Simulation summary

bare β-Si3N4(0001), surface Si atom (bonded to 3 N, and to O of the adsorbate; 0.2 Å below the adsorbate-free surface's top heavy atom) beside reacted Mo(CO)6 (split into C5MoO5 (on N and Si) and CO (on N and Si)), coverage 0.67 per nm² by r2SCAN+rVV10 (remark: the surface is metastable, as it has a lower form; other products may be lower) -> shortest bond length Si-N 1.73 Å, longest bond length Si-N 1.77 Å, bond length Si-O (to the adsorbate) 1.66 Å